Computed values

Ag3NpF8 (space group No. 139)
functional: r²SCAN+U
magnetisation: 0.13 T
spin polarisation at Fermi level: 100 %

CuGaI2Br2 (space group No. 5)
functional: r²SCAN+rVV10 shifted to the HSE06 gap
refractive index at 589 nm (at 5° from a): 2.10
refractive index at 589 nm (along b): 2.16
refractive index at 589 nm (nearly perpendicular to the ab plane): 2.18

BaCa2(PO4)2 (space group R-3)
functional: HSE06
theoretical band gap: 7.54 eV

Sc2MgHg (space group No. 225)
functional: r2SCAN
electrons per atom (filled shells, Sc 3d): 2.1
band centre from the Fermi level (filled shells, Sc 3d): -1.30 eV
electrons per atom (filled shells, Hg 5d): 9.8
band centre from the Fermi level (filled shells, Hg 5d): -7.59 eV

CaMn(SO4)2 (space group P-3m1)
functional: r²SCAN+U
field gradient Vzz (Ca): -3.57 ×10²¹ V/m²
field gradient's asymmetry (Ca): 0.00
quadrupole coupling size (Ca): 3.52 MHz
highest NQR line (Ca): 0.755 MHz
field gradient Vzz (Mn): -1.83 ×10²¹ V/m²
field gradient's asymmetry (Mn): 0.00

NaCu6InO8 (space group Pm-3)
functional: r²SCAN shifted to the HSE06 gap
refractive index at long wavelengths: 2.58
electronic permittivity: 6.63
refractive index at 589 nm: 2.85
onset of direct absorption at 1 per μm: 2.85 eV
theoretical onset above band gap: 0.35 eV
onset of direct absorption at 10 per μm: 2.94 eV

Na2SrOsO5 (space group Immm)
functional: r2SCAN
formation energy: -1.87 eV per atom

Mg3Ag4Ga4 (space group No. 12)
functional: r2SCAN
reflectance (450 nm): 73 %
reflectance (550 nm): 73 %
reflectance (633 nm): 73 %
reflectance (650 nm): 72 %

ScAlB4 (space group No. 65)
functional: r2SCAN
mean interband ε2 from 800 to 2500 nm: 27

FeRu6Al5 (space group No. 65)
functional: r2SCAN
mean Bader charge (Fe): 0.54 e
mean Bader charge (Ru): -1.81 e
mean Bader charge (Al): 2.06 e

Cm6ZrO12 (space group No. 148)
functional: r2SCAN
states at the Fermi level per eV per atom of its element (Cm 6d): 0.022
states at the Fermi level per eV per atom of its element (Cm 5f): 0.56
states at the Fermi level per eV per atom of its element (Zr 4d): 0.020
states at the Fermi level per eV per atom of its element (O 2p): 0.24

CsPbScTe3 (space group P21/m)
functional: r²SCAN+rVV10
theoretical least direct gap: 0.94 eV
theoretical band gap with spin-orbit coupling: 0.65 eV